First-principles data

We ran vdW-DF3-opt1 on WTaAs₃ (C2/m) and found that its theoretical band gap is 0.00 eV.
We ran HSE06 on Hf₂InB₂ (Cmmm) and found that its theoretical band gap is 0.00 eV.